{"compound": "CH₃CHI on Cp-precovered Ru(0001) (1.9 Cp/nm²)", "system": "1.59 nm² cell", "method": "optB88-vdW//rev-vdW-DF2", "remark": "the same calculation in rev-vdW-DF2 missed its lab check on clean surfaces; an adsorbed state may be short-lived", "formation energy w.r.t. CH₄(g) + HI(g) + H₂(g) [eV]": 2.00}
{"compound": "ZrCp2 adsorbed on Al-terminated D023-ZrAl3(110)", "method": "optB88-vdW//rev-vdW-DF2", "remark": "the same calculation in rev-vdW-DF2 missed its lab check", "E_f [reference phases: Zr(s), CH₄(g), H₂(g)] [eV]": 8.71}
{"compound": "hafnium on the gallium site near the interface of a-HfO₂ on a-InGa₃Zn₂O₈", "system": "1.3 Å into the amorphous InGa3Zn2O8 from interface 1, at a site bonded to 5 O, Fermi level at the VBM of amorphous InGa3Zn2O8, against hcp Hf and α-Ga", "method": "r2SCAN meta-GGA", "remark": "one site in one model; includes a wider rearrangement of the stack; not converged with the cell's size; not checked against measurements", "defect formation energy E_f for q = +1 [eV]": -6.97}
{"compound": "CH₃CH₂CH₂C on the (101) face of Al/Cu-terminated θ-CuAl₂", "method": "optB88-vdW//rev-vdW-DF2", "remark": "the same calculation in rev-vdW-DF2 missed its lab check", "formation energy relative to CH₄(g) and H₂(g) [eV]": 3.44}
{"compound": "an O vacancy near the interface of amorphous Al2O3 on ZnO(11-20)", "system": "0.8 Å into the amorphous Al2O3 from interface 2, at a site bonded to 2 Al + 1 Zn, Fermi level at the VBM of ZnO, against O2 molecules", "method": "HISS", "remark": "one site in one model; includes a wider rearrangement of the stack; not converged with the cell's size; a lower structure may be missing; not checked against measurements", "defect formation energy E_f for q = +2 [eV]": -1.23}
{"compound": "CHCHCCH(O)CH₂CHCC adsorbed on the Rh(100) surface", "method": "rev-vdW-DF2", "remark": "this method missed its lab check", "formation energy w.r.t. CH₄(g) + H₂O(g) + H₂(g) [eV]": 7.73}
{"compound": "CH3O adsorbed on Ir(211) precovered with 1.8 CH2CHCH2 per nm²", "system": "1.09 nm² cell", "method": "RPBE//rev-vdW-DF2", "remark": "the same calculation in rev-vdW-DF2 missed its lab check on clean surfaces", "formation energy w.r.t. CH₄(g) + H₂O(g) + H₂(g) [eV]": 1.19, "adsorption energy relative to that on the clean surface (positive = destabilized) [eV]": 0.21}
{"compound": "indium on the aluminum site near the interface of a-Al₂O₃ on a-InGaZn₄O₇", "system": "1.7 Å into the amorphous Al2O3 from interface 2, at a site bonded to 5 O, Fermi level at the VBM of amorphous InGaZn4O7, against tetragonal In and fcc Al", "method": "HISS", "remark": "one site in one model; a hybrid's energy for a metal is a doubtful reference; not checked against measurements", "defect formation energy E_f for q = 0 [eV]": 4.40}
{"compound": "Sn on Si's site near the interface of pseudomorphic Si0.75Ge0.25 on Si(001)", "system": "2.1 Å into the Si0.75Ge0.25 from interface 1, at a site bonded to 4 Si, Fermi level at the VBM of Si0.75Ge0.25, against grey Sn and Si", "method": "r2SCAN meta-GGA", "remark": "one site in one model; not checked against measurements", "defect formation energy E_f for q = 0 [eV]": 0.61}
{"compound": "H interstitial near the Si(001) interface with Si₃N₄", "system": "1.5 Å into the amorphous Si3N4 from interface 2, bonded to 1 N at charge +1, bonded to 1 Si at charge -1, Fermi level at the VBM of Si, against H2 molecules", "method": "r2SCAN meta-GGA", "remark": "one site in one model; its depth differs with its charge; not checked against measurements", "defect formation energy E_f for q = -1 [eV]": 1.22}
{"compound": "SiHCl2 adsorbed on Si-terminated C54-TiSi2(111) precovered with 1.7 C6H6 per nm²", "system": "1.82 nm² cell", "method": "r²SCAN+rVV10//rev-vdW-DF2", "remark": "the same calculation in rev-vdW-DF2 missed its lab check on clean surfaces", "formation energy w.r.t. HCl(g) + SiH₄(g) + H₂(g) [eV]": -2.52}
{"compound": "CCHCHCHCHC adsorbed on Pt(111)", "method": "r²SCAN+rVV10//rev-vdW-DF2", "remark": "the same calculation in rev-vdW-DF2 missed its lab check", "formation energy relative to CH₄(g) and H₂(g) [eV]": 6.64}
{"compound": "an O vacancy holding one H in amorphous In-Mg oxide (In:Mg = 5:1)", "system": "mean over sites, Fermi level at the conduction band minimum, against ½O2 and ½H2", "method": "DD-PBE0", "remark": "a learned potential made the glass; not checked against measurements", "E^f (q = +1) [eV]": 3.01}
{"compound": "vacant O site near the interface of orthorhombic-phase HfO₂(100) on amorphous SiO₂", "system": "4.4 Å into the amorphous SiO2 from interface 1, at a site bonded to 2 Si, Fermi level at the VBM of orthorhombic HfO2, against O2 molecules", "method": "HISS", "remark": "one site in one model; not checked against measurements", "defect formation energy E_f for q = +1 [eV]": 1.40, "defect formation energy E_f for q = 0 [eV]": 6.39}
{"compound": "adsorbed CHNH on the Al/Cu-terminated (001) facet of the η2 phase of CuAl (lattice parameters a > c > b)", "method": "rev-vdW-DF2", "remark": "this method missed its lab check", "formation energy w.r.t. CH₄(g) + NH₃(g) + H₂(g) [eV]": 0.91}
{"compound": "N(CH₃)₂ on the Mo/Si-terminated (110) surface of tetragonal MoSi₂", "method": "rev-vdW-DF2", "remark": "this method missed its lab check", "formation energy w.r.t. CH₄(g) + NH₃(g) + H₂(g) [eV]": 1.07}